DFT-r2SCAN gives an O atom (bonded to 2 In, 1 Ga and 1 Zn; to 3 In and 1 Ga without the defect; 3.30 Å from the defect) at an O vacancy holding one H (charge -1; as H on metal; the missing O was bonded to 1 In, 1 Ga and 2 Zn; nearest metals Ga at 1.5 Å, In at 1.9 Å, Zn at 2.2 Å, In at 3.0 Å and In at 3.6 Å) in amorphous mixed oxide of indium, gallium and zinc in the atomic proportions 2:1:2 (remark: not checked against measurements; a learned potential made the glass; metals trap two of the electrons, and in HSE06 such forms are almost never as stable as charge +1; without the cell's charged background, about 0.2 eV higher per unit of positive charge; with the core hole its sign may differ) an initial-state contribution to the O 1s binding energy shift from the average over O atoms in the defect-free film of -0.28 eV and an O 1s BE shift (initial state only, same atom, defective minus pristine) of -0.14 eV.